Calculated properties

When the (100) BiGe3Te4 surface [Pm, no. 6] is calculated with optB86b-vdW, the specific surface energy is 0.31 J m⁻².
When Ta4Ir5Ga [P2/m] is calculated with r2SCAN meta-GGA, the bulk modulus K is 279 GPa.